Simulation summary

IrO2 (P42/mnm, tetragonal), vacancy-assisted rhodium migration, on Ir's site, paired with a vacancy of Ir by PBEsol on r2SCAN geometries (remark: not checked against measurements; activation energies built on it missed their lab check) => migration energy along [1-10] 4.51 eV, upper bound on Em for in-plane migration in (001) 4.63 eV, upper bound on the barrier to 3D long-range migration, Em 4.75 eV, highest saddle-point energy for solute jumps, relative to the most stable solute–vacancy pair 4.10 eV